{"compound": "hexagonal vanadium sulfide VS", "space_group": "P6₃/mmc, hexagonal", "experimental value": "density 4.89 g/cm³ (hexagonal, theoretical density)", "method": "r2SCAN meta-GGA", "theoretical density [g/cm^3]": 4.40, "energy above the convex hull of competing phases [meV per atom]": -95, "E_coh [eV atom⁻¹]": 5.13}